NiPd5(10-10) slab (space group #155), 6.7 Å film | PBEsol | work function: 4.77 eV
AuSi2Y2(100) slab (space group #127), 13.6 Å film | BLYP | work function: 2.79 eV
CN2NbTi2(110) slab (space group #139), 8.6 Å film | HSE06 | work function: 2.98 eV
Ta2Si (ditantalum silicide) (space group #62), (100) surface, 13.4 Å film | LDA | work function: 4.02 eV
ScW (space group P4/nmm), (001) surface, 15.0 Å film | HSE06 | work function: 2.95 eV
AlCo2Zr(110) slab (space group #225), 4.2 Å film | LDA | work function: 4.12 eV
BiOSc2(100) slab (space group #129), 10.5 Å film | LDA | work function: 3.46 eV
Al6Au3Co(11-20) slab (space group #156), 8.5 Å film | BEEF-vdW | work function: 4.76 eV
BaBi3(311) slab (space group #221), 7.6 Å film | HSE06 | work function: 3.53 eV
Ag8Y3, thin (001)-oriented layer, about 11 Å thick ({210} on the underlying cubic axes), with Li for the outermost Ag | HSE06 | work function: 3.12 eV
AgBiSn2(001) slab (space group #63), 8.5 Å film | r2SCAN | work function: 4.34 eV
Ag4Cu5, thin (001)-oriented layer, about 12 Å thick ({531} on the underlying cubic axes) | HSE03 | work function: 4.01 eV
TiNbSi4 (space group C2/m), (001) surface, 21.5 Å film | r2SCAN | work function: 4.43 eV
MgSc3Zn (space group Cmcm), (110) surface, 9.1 Å film | HSE06 | work function: 3.32 eV
In2Se (indium(I) selenide) (space group #12), (100) surface, 9.1 Å film | PBEsol | work function: 3.96 eV
In2La3Zn(110) slab (space group #123), 5.3 Å film | BLYP | work function: 1.84 eV